Task: estimate the PBE0 result for the (N_O–Sr_La) defect complex in rhombohedral perovskite lanthanum aluminum oxide (remark: N_O–Sr_La(+6) may not be converged).
Answer: E_bind for (N_O–Sr_La)^•••••• formed from N_O^•••• + Sr_La^•• (energy cost of separating the pair) 1.30 eV